Crystal; Symmetry; Case; Theory; Remark; Result
In6GaPAs6; #160; -; HSE; -; "calculated widest gap near the Fermi level 0.331 eV; calculated gap between filled and empty levels 0.331 eV"
Au5Ag4Zn4; #2; neutral silver on the gold site (AgAu) (next to 3 Ag, 4 Au and 5 Zn), 26-atom cell, from the pure elements; DFT-LDA; doubtful: it includes the strain energy of another functional's geometry; defect formation energy 0.25 eV